First-principles data

B2 GaNi, (110) facet, slab: large
functional: learned potential, on a structure that it relaxed and DFT didn't
CO adsorption energy from a machine learning potential (structure relaxed with that potential, not DFT): -0.88 eV

Ru3Zn (C2/m), (001) surface
functional: learned potential, on a structure that it relaxed and DFT didn't
CO adsorption energy from a machine learning potential (structure relaxed with that potential, not DFT): -0.08 eV

copper iridium telluride (CuIrTe4) (P2/m), (110) facet
functional: learned potential, on a structure that it relaxed and DFT didn't
CO adsorption energy from a machine learning potential (structure relaxed with that potential, not DFT): -1.53 eV

copper tantalum palladium telluride (Cu2TaPdTe4) (P-42m), (001) facet
functional: learned potential, on a structure that it relaxed and DFT didn't
CO adsorption energy from a machine learning potential (structure relaxed with that potential, not DFT): -1.23 eV

ZnTiN2 (Pna21), (100) surface, slab: large
functional: learned potential, on a structure that it relaxed and DFT didn't
CO adsorption energy from a machine learning potential (structure relaxed with that potential, not DFT): -1.16 eV
N2 adsorption energy from a machine learning potential (structure relaxed with that potential, not DFT): -0.63 eV
CO adsorption energy minus N2 adsorption energy from a machine learning potential on its own optimised structure without DFT reoptimisation: -0.53 eV

Zr-Ir-Hg compound ZrIrHg (Cmcm), (001) facet
functional: learned potential, on a structure that it relaxed and DFT didn't
CO adsorption energy from a machine learning potential (structure relaxed with that potential, not DFT): -1.53 eV

Ni2GeAs (P-6m2), (10-10) facet
functional: learned potential, on a structure that it relaxed and DFT didn't
CO adsorption energy from a machine learning potential (structure relaxed with that potential, not DFT): -0.68 eV

Zr-Ir-Au compound Zr2IrAu3 (Amm2), (100) facet, slab: large
functional: learned potential, on a structure that it relaxed and DFT didn't
CO adsorption energy from a machine learning potential (structure relaxed with that potential, not DFT): -1.74 eV

Pt2Sn3 (P63/mmc), (0001) surface
functional: learned potential, on a structure that it relaxed and DFT didn't
CO adsorption energy from a machine learning potential (structure relaxed with that potential, not DFT): -0.12 eV

sodium scandium telluride (NaScTe2) (R-3m), (10-14) facet, slab: large
functional: learned potential, on a structure that it relaxed and DFT didn't
CO adsorption energy from a machine learning potential (structure relaxed with that potential, not DFT): -0.57 eV

NbPt2 (Immm), (101) surface
functional: learned potential, on a structure that it relaxed and DFT didn't
CO adsorption energy from a machine learning potential (structure relaxed with that potential, not DFT): -1.32 eV

platinum tin germanide (Pt2SnGe2) (P6_3/mmc), (0001) facet
functional: learned potential, on a structure that it relaxed and DFT didn't
CO adsorption energy from a machine learning potential (structure relaxed with that potential, not DFT): -0.13 eV